Simulation summary

rev-vdW-DF2 run on WHOF3 on W(110) (remark: some starts fell apart, so it may be short-lived) finished: q_Bader(ads) = -1.58 e, ΔΦ upon adsorption (1 adsorbate per 1.14 nm²) = 0.51 eV, highest unscaled harmonic adsorbate frequency ω_max = 1439 cm^-1
rev-vdW-DF2 run on SiH3/MoSi2(110) (tetragonal phase, Mo/Si-terminated) finished: q_Bader(ads) = -0.20 e, ΔΦ upon adsorption (1 adsorbate per 1.25 nm²) = 0.05 eV, highest unscaled harmonic adsorbate frequency ω_max = 2117 cm^-1
r2SCAN+rVV10 run on Si2Cl6 adsorbed on Cl-terminated Si(100)-(2×1) with one Cl per dimer atom, coverage 0.85 per nm², intact finished: total Bader charge summed over the adsorbate atoms, net of nuclear charge = 0.01 e, adsorbate-induced shift of the vacuum level = 0.05 eV
rev-vdW-DF2 run on MoHO2F on Mo(110) finished: q_Bader(ads) = -2.07 e, ΔΦ upon adsorption (1 adsorbate per 1.12 nm²) = 0.41 eV, highest unscaled harmonic adsorbate frequency ω_max = 1132 cm^-1